{"formula": "Sr2La2MgTi3O12", "sg": "P1", "xc": "r2SCAN meta-GGA", "energy of formation [eV/atom]": -3.5}
{"formula": "LiCuSe2", "sg": "P21/c", "xc": "HSE06 hybrid DFT", "calculated band gap [eV]": 1.1}
{"formula": "Sc4Se3S", "sg": "P-3m1", "xc": "r2SCAN meta-GGA", "energy of formation [eV/atom]": -1.9}
{"formula": "ilmenite-type CoTiO3", "case": "temperature: 300", "xc": "Boltzmann equation in r²SCAN", "mean width of the phonons, as a share of their frequency, at 300 K by the Boltzmann equation in r2SCAN [%]": 2.40, "share of the lattice thermal conductivity that is tunnelling between modes at 300 K by the Boltzmann equation in r2SCAN [%]": 5.49}
{"formula": "CuCd16Sn15As24P8", "sg": "P1", "xc": "r²SCAN+rVV10", "shear modulus [GPa]": 20, "Young's modulus [GPa]": 55}
{"formula": "Au3SnP7", "sg": "P21/m", "xc": "the study of doping limits (r²SCAN, against HSE06's band edges)", "n-type doping limit below the conduction-band bottom [eV]": -0.33, "p-type doping limit above the valence-band top [eV]": -0.68, "lower doping limit [eV]": -0.68}
{"formula": "wurtzite-stannite Cu2MgSiS4", "case": "wavelength: 589", "xc": "HSE06 with independent particles", "absorption coefficient at 589 nm on HSE06's bands [per μm]": 0, "electronic permittivity by independent particles on HSE06's bands": 5.36, "Abbe number on HSE06's bands": 17.4}
{"formula": "BaBiO3", "sg": "Pm-3m", "case": "(2 2 1) face", "xc": "r²SCAN+rVV10", "surface energy [J/m2]": 0.7}